First-principles data

DFT-r2SCAN gives BaSiN₂ in I-42d, tetragonal (+2.4% equibiaxial strain in (110)) a strain energy E_s of 7.843 meV per atom and an average in-plane stress (tensile positive) of 3.547 GPa.

MACE-MPA-0+D3(BJ) (machine-learned potential) predicts that ordered Mg₀.₅Cd₀.₂₅Zn₀.₂₅O in P4mm, tetragonal (-4.5% equibiaxial strain in (001)) has a strain energy E_s of 15.33 meV per atom and an average in-plane stress (tensile positive) of -4.651 GPa.

DFT-r2SCAN predicts that ordered In₀.₅Ga₀.₂₅Al₀.₂₅P₀.₇₅Sb₀.₂₅ in Cm, monoclinic (+1% equibiaxial strain in (001)) has a strain energy E_s of 1.567 meV per atom and an average in-plane stress (tensile positive) of 0.991 GPa.

DFT-r2SCAN predicts that GaSb (+1.6% equibiaxial strain in (111)) has a strain energy E_s of 5.505 meV per atom and an average in-plane stress (tensile positive) of 1.841 GPa.

optB88-vdW gives tetragonal SnO (uniaxial [110] strain of -3%) a strain energy E_s of 8.307 meV per atom and a uniaxial normal stress (compression negative) of -4.602 GPa.

r²SCAN+D3(BJ)-ATM gives BaZrO3 in I4/mcm (+1.5% shear strain between [110] and [001]) a strain energy E_s of 0.904 meV per atom and a shearing stress of 1.336 GPa.

DFT-PBEsol predicts that ordered Mg₀.₂₅Cd₀.₇₅Te in P3m1, trigonal (uniaxial [1-100] strain of +1%) has a strain energy E_s of 0.393 meV per atom and a uniaxial normal stress (compression negative) of 0.374 GPa.

DFT-r2SCAN predicts that HfPtPdCu in I-4m2, tetragonal (+2.4% equibiaxial strain in (001)) (remark: doubtful) has a strain energy E_s of 12.74 meV per atom.

HSE12s gives GeSi₈C in R3m, rhombohedral (+0.5% equibiaxial strain in (10-10)) a strain energy E_s of 0.645 meV per atom and an average in-plane stress (tensile positive) of 1.145 GPa.

SevenNet-0 (machine-learned potential) predicts that VO₂(R) (+0.75% equibiaxial strain in (110)) has a strain energy E_s of 2.600 meV per atom and an average in-plane stress (tensile positive) of 2.848 GPa.

DFT-r2SCAN predicts that AlB₆N₄P₃ in R3m, rhombohedral (+3% equibiaxial strain in (0001)) has a strain energy E_s of 25.03 meV per atom and an average in-plane stress (tensile positive) of 13.94 GPa.

PET-OMat-S (machine-learned potential) gives ordered AlTlS₀.₅Se₁.₅ in P3m1, trigonal (-2% equibiaxial strain in (0001)) a strain energy E_s of 6.148 meV per atom and an average in-plane stress (tensile positive) of -2.106 GPa.